[r2SCAN+rVV10] polar orthorhombic (Pca21) HfO2 with Y on 6.25% of the cation sites and compensating vacancies on 1.56% of the O sites, (001) film at +2% biaxial strain, one quasi-random Hf30Y2O63 cell: cell volume per cation = 34.44 Å³, avg. polar displacement of anions vs. ideal fluorite lattice sites = 0.252 Å, (σ_xx + σ_yy)/2 with z along the plane normal, tensile positive = 8.4 GPa
[r2SCAN+rVV10] Si+Ce co-substituted ZrO2 with the tetragonal P42/nmc structure (cation-site fractions: 6.25% Si, 6.25% Ce), unstressed, disorder represented by a single Zr28Si2Ce2O64 quasirandom cell (remark: the tetragonal cell is distorted, and is tetragonal only on average): cell volume per cation = 33.95 Å³
[r2SCAN+rVV10] wurtzite GaN with Ca on 12.5% of the cation sites and Zr on 12.5% of the cation sites, stress-free, one quasi-random Ga36Ca6Zr6N48 cell, lowest unconstrained path found for polarization reversal in 48 formula units: transition-state cell volume normalised by the number of cation sites = 25.39 Å³, c/a at the transition state = 1.600, theoretical band gap (at the transition state) = 1.58 eV
[r2SCAN+rVV10] polar orthorhombic Hf0.5Zr0.5O2 (space group 29) with cation-site Ga at 6.25% and compensating O vacancies on 1.56% of the O sublattice, (001) epitaxial film, biaxial strain of -3%, alloy modelled by one Hf15Zr15Ga2O63 SQS, spatially uniform switching by oxygen transit through the metal planes, via Pbcm: transition-state cell volume normalised by the number of cation sites = 31.93 Å³, theoretical band gap (at the transition state) = 3.80 eV